Computed values

crystal, space group, case, method, remark, result
HfV₂O₇ (hafnium pyrovanadate), Pa3̄, "La_{Hf}, substituted fraction x = 1/4", DFT (r2SCAN), doubtful, substitution energy 3.13 eV
HPbSeBr, C2/m, "Se_{Pb}⁰, 24-atom supercell, referenced to the pure elements", hybrid DFT (HSE06), doubtful: it includes the strain energy of another functional's geometry, formation energy 1.65 eV
Ru₅Ti₄Ge, P4/mmm, -, DFT (PBEsol), -, volume 14.0 Å³/atom
TaSn2, P6422, "(0001) surface, 9.8 Å film", DFT (PBEsol), -, surface energy 1.44 J/m2